Simulation summary

A (110) slab of MoP in I4₁md, No. 109 (6.8 Å film) was studied in r2SCAN, where its N(E) within ~0.2 eV of EF equals 0.763 states/eV per atom.
A (101) slab of ordered Zr₀.₈Ti₀.₂Zn in P4/mmm, No. 123 (12.7 Å film) was studied in vdW-DF-cx (remark: doubtful: it includes the strain energy of another functional's geometry), where its surface energy equals 2.4 J/m2.